{"formula": "alpha-AgCuPO4", "case": "V_Ag (q = 0) defect, 28-site supercell", "xc": "r²SCAN", "mean outward shift of the defect site's first shell of neighbours [Å]": 0.044, "largest shift of a host atom [Å]": 0.213}
{"formula": "Ni20B6Sn3", "sg": "Fm-3m", "case": "neutral Ni vacancy (3-fold site), 29-atom cell", "xc": "r²SCAN", "remark": "doubtful: the result may have an error that comes from the set-up or the analysis", "mean outward shift of the defect site's first shell of neighbours [Å]": 0.066}
{"formula": "CdNiO2", "sg": "R-3m", "case": "V_Cd (q = 0) defect, 32-site supercell", "xc": "PBE", "mean outward shift of the defect site's first shell of neighbours [Å]": 0.174, "largest shift of a host atom [Å]": 0.175}
{"formula": "ScInAlN3", "sg": "P3m1", "case": "V_Al (q = 0) defect, 24-site supercell", "xc": "PBE", "mean outward shift of the defect site's first shell of neighbours [Å]": 0.145, "largest shift of a host atom [Å]": 0.179}
{"formula": "BiSb7", "sg": "R3m", "case": "neutral Sb vacancy (site 1 of 3), 32-atom cell", "xc": "r²SCAN", "mean outward shift of the defect site's first shell of neighbours [Å]": -0.340, "largest shift of a host atom [Å]": 0.584}
{"formula": "Ga2AlP2Sb", "sg": "P3m1", "case": "neutral Sb-on-Al antisite, 24-atom cell", "xc": "PBEsol", "mean outward shift of the defect site's first shell of neighbours [Å]": 0.209, "largest shift of a host atom [Å]": 0.277}
{"formula": "LuBa2Cu3O6", "sg": "P4/mmm", "case": "V_Cu (q = 0) defect (4-fold site), 48-site supercell", "xc": "r²SCAN", "mean outward shift of the defect site's first shell of neighbours [Å]": 0.100, "largest shift of a host atom [Å]": 0.133}
{"formula": "Ti3MoAl8", "sg": "Imm2", "case": "V_Al (q = 0) defect (site 4 of 8), 24-site supercell", "xc": "PBEsol", "mean outward shift of the defect site's first shell of neighbours [Å]": -0.044, "largest shift of a host atom [Å]": 0.252}
{"formula": "RuIrO4", "sg": "P-421m", "case": "neutral Ru-on-Ir antisite, 24-atom cell", "xc": "r²SCAN", "mean outward shift of the defect site's first shell of neighbours [Å]": -0.014, "largest shift of a host atom [Å]": 0.018}
{"formula": "ordered In0.75Ga0.25P", "sg": "Amm2", "case": "V_P (q = 0) defect (next to 1 Ga and 3 In), 32-site supercell", "xc": "r²SCAN", "mean outward shift of the defect site's first shell of neighbours [Å]": -0.140, "largest shift of a host atom [Å]": 0.717}
{"formula": "MgCdSn2O6", "sg": "R3", "case": "V_Mg (q = 0) defect, 40-site supercell", "xc": "PBEsol", "mean outward shift of the defect site's first shell of neighbours [Å]": 0.120, "largest shift of a host atom [Å]": 0.150}
{"formula": "RuCuAl4", "sg": "P4/mmm", "case": "Cu_Ru (q = 0) defect, 24-site supercell", "xc": "PBEsol", "mean outward shift of the defect site's first shell of neighbours [Å]": -0.006, "largest shift of a host atom [Å]": 0.032}
{"formula": "MgZn2O3", "sg": "Cm", "case": "neutral Zn vacancy (site 1 of 4), 36-atom cell", "xc": "PBEsol", "mean outward shift of the defect site's first shell of neighbours [Å]": 0.232, "largest shift of a host atom [Å]": 0.366}
{"formula": "BeCd3Zn2S6", "sg": "P3m1", "case": "V_S (q = 0) defect (site 5 of 6), 36-site supercell", "xc": "r²SCAN", "mean outward shift of the defect site's first shell of neighbours [Å]": -0.329, "largest shift of a host atom [Å]": 0.519}
{"formula": "B2 NiAl", "sg": "Pm-3m", "case": "V_Ni (q = 0) defect, 32-site supercell", "xc": "r²SCAN", "mean outward shift of the defect site's first shell of neighbours [Å]": -0.043, "largest shift of a host atom [Å]": 0.043}
{"formula": "TiTaSi2", "sg": "P-6m2", "case": "neutral Ta vacancy, 36-atom cell", "xc": "PBEsol", "mean outward shift of the defect site's first shell of neighbours [Å]": -0.096, "largest shift of a host atom [Å]": 0.148}
{"formula": "ScRuFe2O6", "sg": "R3", "case": "V_O (q = 0) defect (site 2 of 2), 40-site supercell", "xc": "PBE", "remark": "doubtful", "mean outward shift of the defect site's first shell of neighbours [Å]": 0.063, "largest shift of a host atom [Å]": 0.186}
{"formula": "ordered WGe0.5Si1.5", "sg": "Cmmm", "case": "V_Si (q = 0) defect (next to 2 Ge, 3 Si and 5 W), 24-site supercell", "xc": "PBEsol", "mean outward shift of the defect site's first shell of neighbours [Å]": -0.033, "largest shift of a host atom [Å]": 0.165}
{"formula": "ordered Cd0.4Zn0.6S", "sg": "Cm", "case": "V_S (q = 0) defect (site 1 of 5), 30-site supercell", "xc": "PBEsol", "mean outward shift of the defect site's first shell of neighbours [Å]": -0.331, "largest shift of a host atom [Å]": 0.520}
{"formula": "SnGe2SeTe2", "sg": "P3m1", "case": "Ge_Se (q = 0) defect, 24-site supercell", "xc": "PBE", "mean outward shift of the defect site's first shell of neighbours [Å]": -0.112, "largest shift of a host atom [Å]": 0.121}
{"formula": "B1 HfN", "case": "V_Hf (q = 0) defect, 32-site supercell", "xc": "PBEsol", "mean outward shift of the defect site's first shell of neighbours [Å]": 0.052, "largest shift of a host atom [Å]": 0.052}
{"formula": "KBe2BO3F2", "sg": "R32", "case": "V_Be (q = 0) defect, 36-site supercell", "xc": "PBEsol", "mean outward shift of the defect site's first shell of neighbours [Å]": 0.048, "largest shift of a host atom [Å]": 1.853}
{"formula": "rock-salt InTe", "case": "V_Te (q = 0) defect, 32-site supercell", "xc": "r²SCAN", "mean outward shift of the defect site's first shell of neighbours [Å]": -0.273, "largest shift of a host atom [Å]": 1.395}
{"formula": "Na3SbSe3", "sg": "P2_13", "case": "Se_Sb (q = 0) defect, 28-site supercell", "xc": "PBE", "mean outward shift of the defect site's first shell of neighbours [Å]": 0.114, "largest shift of a host atom [Å]": 0.176}
{"formula": "Mn3SeTe2", "sg": "P-3m1", "case": "Te_Mn (q = 0) defect (next to 6 Te), 24-site supercell", "xc": "PBEsol", "mean outward shift of the defect site's first shell of neighbours [Å]": 0.262, "largest shift of a host atom [Å]": 0.265}
{"formula": "MgCdZnO3", "sg": "P3m1", "case": "V_Mg (q = 0) defect, 24-site supercell", "xc": "PBE", "mean outward shift of the defect site's first shell of neighbours [Å]": 0.257, "largest shift of a host atom [Å]": 0.315}
{"formula": "MnGa4", "sg": "Im-3m", "case": "Ga_Mn (q = 0) defect, 30-site supercell", "xc": "PBE", "mean outward shift of the defect site's first shell of neighbours [Å]": 0.070, "largest shift of a host atom [Å]": 0.074}
{"formula": "MoRu", "sg": "P-6m2", "case": "V_Mo (q = 0) defect, 36-atom supercell at +1.6% (0001) epitaxial strain", "xc": "PBEsol", "mean outward shift of the defect site's first shell of neighbours [Å]": -0.029, "largest shift of a host atom [Å]": 0.054}
{"formula": "ordered Mg0.5Zn0.5O", "sg": "P3m1", "case": "V_Zn (q = 0) defect, 36-site supercell", "xc": "PBEsol", "mean outward shift of the defect site's first shell of neighbours [Å]": 0.283, "largest shift of a host atom [Å]": 0.625}
{"formula": "TaNbCN", "sg": "P3m1", "case": "V_C (q = 0) defect (next to 6 Ta), 32-site supercell", "xc": "PBEsol", "mean outward shift of the defect site's first shell of neighbours [Å]": 0.021, "largest shift of a host atom [Å]": 0.082}
{"formula": "Cd3Hg3STe5", "sg": "Cm", "case": "V_Te (q = 0) defect (site 3 of 5), 36-site supercell", "xc": "r²SCAN", "mean outward shift of the defect site's first shell of neighbours [Å]": -0.188, "largest shift of a host atom [Å]": 1.830}
{"formula": "InAlPSb", "sg": "Pmm2", "case": "V_P (q = 0) defect, 32-site supercell", "xc": "PBEsol", "mean outward shift of the defect site's first shell of neighbours [Å]": -0.314, "largest shift of a host atom [Å]": 0.791}